DFT results

gaseous Mg(CF3)2, name: bis(trifluoromethyl)magnesium; ωB97X-D3(BJ); energy of zero-point vibrations: 0.698 eV
gaseous Fe(allyl)2⁺, quartet, rearranged, cation of: bis(allyl)iron; ωB97X-D3(BJ); energy of zero-point vibrations: 3.944 eV
gaseous Hf(NH2)3(NMe2)⁺, doublet, cation of: triamido(dimethylamido)hafnium; ωB97X-D3(BJ); energy of zero-point vibrations: 4.204 eV
gaseous Ni(CO)2(PH3), name: dicarbonyl(phosphine)nickel; ωB97X-D3(BJ); energy of zero-point vibrations: 1.178 eV
gaseous FeCl2⁻, quartet, anion of: iron dichloride; ωB97X-D3(BJ); energy of zero-point vibrations: 0.055 eV
gaseous Mo(PF3)⁻, quartet, anion of: (trifluorophosphine)molybdenum; ωB97X-D3(BJ) (remark: a ground state's spin is unsure); energy of zero-point vibrations: 0.245 eV; harmonic frequency of the softest vibrational mode: 106 cm-1; maximum harmonic wavenumber ν̃_max: 813 cm-1
gaseous InH3(PH3), name: trihydrido(phosphine)indium; ωB97X-D3(BJ); energy of zero-point vibrations: 1.220 eV; harmonic frequency of the softest vibrational mode: 96 cm-1; maximum harmonic wavenumber ν̃_max: 2519 cm-1
gaseous CrOCl3, name: trichlorooxochromium; ωB97X-D3(BJ); energy of zero-point vibrations: 0.213 eV; harmonic frequency of the softest vibrational mode: 69 cm-1; maximum harmonic wavenumber ν̃_max: 1187 cm-1
gaseous ZrF4(py)⁻, doublet, anion of: tetrafluoro(pyridine)zirconium; ωB97X-D3(BJ); energy of zero-point vibrations: 2.614 eV
gaseous ZnCl(O2CH)⁺, doublet, rearranged, cation of: chloro(formato)zinc; ωB97X-D3(BJ); energy of zero-point vibrations: 0.628 eV; harmonic frequency of the softest vibrational mode: 54 cm-1; maximum harmonic wavenumber ν̃_max: 3018 cm-1
gaseous GaH2Br⁻, doublet, anion of: bromodihydridogallium; ωB97X-D3(BJ); energy of zero-point vibrations: 0.341 eV
gaseous IrF3⁺, doublet, cation of: iridium trifluoride; ωB97X-D3(BJ) (remark: a ground state's spin is unsure); energy of zero-point vibrations: 0.182 eV
gaseous TaH2Cl, name: chlorodihydridotantalum; ωB97X-D3(BJ); energy of zero-point vibrations: 0.332 eV
gaseous Si(SiCl3)Cl⁻, doublet, anion of: chloro(trichlorosilyl)silicon; ωB97X-D3(BJ); energy of zero-point vibrations: 0.203 eV; harmonic frequency of the softest vibrational mode: 41 cm-1; maximum harmonic wavenumber ν̃_max: 561 cm-1
gaseous Fe(CO)4(PH3)⁻, doublet, in loosely held pieces, anion of: tetracarbonyl(phosphine)iron; ωB97X-D3(BJ); energy of zero-point vibrations: 1.576 eV
gaseous OsMe2⁻, quartet, anion of: dimethylosmium; ωB97X-D3(BJ); energy of zero-point vibrations: 1.803 eV
gaseous Se(OH)(OMe)⁺, doublet, cation of: hydroxo(methoxo)selenium; ωB97X-D3(BJ); energy of zero-point vibrations: 1.520 eV; harmonic frequency of the softest vibrational mode: 66 cm-1; maximum harmonic wavenumber ν̃_max: 3743 cm-1
gaseous TaCl2(NMe2), name: dichloro(dimethylamido)tantalum; ωB97X-D3(BJ) (remark: a ground state's spin is unsure); energy of zero-point vibrations: 2.307 eV
gaseous Mo(NtBu)2(NMe2)⁺, singlet, cation of: bis(tert-butylimido)(dimethylamido)molybdenum; ωB97X-D3(BJ); energy of zero-point vibrations: 9.228 eV
gaseous ScI, name: scandium monoiodide; ωB97X-D3(BJ) (remark: a ground state's spin is unsure); energy of zero-point vibrations: 0.017 eV; vibrational wavenumber in the harmonic approximation: 271 cm-1
gaseous AuMe2⁻, singlet, anion of: dimethylgold; ωB97X-D3(BJ); energy of zero-point vibrations: 1.882 eV
gaseous As2H4⁻, doublet, anion of: diarsane; ωB97X-D3(BJ); energy of zero-point vibrations: 0.768 eV; harmonic frequency of the softest vibrational mode: 36 cm-1; maximum harmonic wavenumber ν̃_max: 2202 cm-1
gaseous ZrCl(NMe2)⁻, doublet, anion of: chloro(dimethylamido)zirconium; ωB97X-D3(BJ); energy of zero-point vibrations: 2.218 eV
gaseous Ni(CO)(N2), name: carbonyl(dinitrogen)nickel; ωB97X-D3(BJ); energy of zero-point vibrations: 0.422 eV; harmonic frequency of the softest vibrational mode: 37 cm-1; maximum harmonic wavenumber ν̃_max: 2425 cm-1